Compound; Case; Theory; Remark; Shortest edge of the pseudocubic cell [Å]; Middle edge of the pseudocubic cell [Å]; Longest edge of the pseudocubic cell [Å]
antipolar orthorhombic (Pbca) Hf₀.₅Zr₀.₅O₂ doped with 6.25 cat.% La, charge-compensated by oxygen vacancies on 1.56% of the O sites; polar-phase (111) in-plane lattice, ε∥ = -2%, this phase in its lowest-energy epitaxial orientation, single quasirandom Hf₁₅Zr₁₅La₂O₆₃ supercell; r2SCAN+rVV10; not checked against measurements; 5.003; 5.067; 5.234
antipolar orthorhombic Pbca HfO₂ with cation fractions of 6.25% indium and 6.25% niobium; fully relaxed Hf₂₈In₂Nb₂O₆₄ supercell, one special quasi-random structure; r2SCAN; not checked against measurements; 5.003; 5.063; 5.226
non-polar orthorhombic (Pbcn) Hf0.5Zr0.5O2 with Ce on 6.25% of the cation sites; clamped to the polar phase's (001) plane at -3% biaxial strain, in its own lowest orientation, one quasi-random Hf15Zr15Ce2O64 cell; PBEsol; not checked against measurements; 4.909; 5.103; 5.786
tetragonal (P42/nmc) Hf0.5Zr0.5O2 with Ca on 3.12% of the cation sites and compensating vacancies on 1.56% of the O sites; clamped to the polar phase's (001) plane at -1% biaxial strain, in its own lowest orientation, one quasi-random Zr16Hf15CaO63 cell; PBEsol; not checked against measurements; 4.988; 5.085; 5.192
scandium-doped ZrO₂, monoclinic P21/c polymorph, 6.25% cation-site substitution, 1.56% of O sites vacant as compensation; polar-phase (111) in-plane lattice, ε∥ = +1%, this phase in its lowest-energy epitaxial orientation, single quasirandom Zr₃₀Sc₂O₆₃ supercell; PBEsol; not checked against measurements; 4.943; 5.091; 5.308
tetragonal (P42/nmc) ZrO2 with Ti on 12.5% of the cation sites; clamped to the polar phase's (111) plane at +2% biaxial strain, in its own lowest orientation, one quasi-random Zr28Ti4O64 cell; r2SCAN+rVV10; "not checked against measurements; the tetragonal cell is distorted, and is tetragonal only on average"; 5.064; 5.085; 5.283
Ge-doped antipolar orthorhombic Pbca ZrO₂ with 6.25% of the cation sites occupied by Ge; polar-phase (001) in-plane lattice, ε∥ = 0%, this phase in its lowest-energy epitaxial orientation, single quasirandom Zr₃₀Ge₂O₆₄ supercell; LDA; not checked against measurements; 4.965; 4.998; 5.228
monoclinic P21/c Hf₀.₅Zr₀.₅O₂ co-doped with Y (12.5%) and Ta (12.5%) on the cation sublattice; fully relaxed Hf₁₂Zr₁₂Y₄Ta₄O₆₄ supercell, one special quasi-random structure; r2SCAN; not checked against measurements; 5.147; 5.222; 5.323